1. 3C-silicon carbide [F-43m], shear strain of +5.4% between the [001] and [110] directions: r2SCAN hole eff. mass (directional harmonic avg.) 0.490 m_0; vs experimental value: unstrained SiC (3C, F-43m): hole mass = 0.45 m_e